Simulation summary

According to DFT (r2SCAN), N₃ReSiW₃ [P3̄m1] has a formation enthalpy of -0.48 eV per atom. At the HSEsol level, Cl₅InPb₂ [Amm2] shows a volume per atom of 29.3 Å3/atom.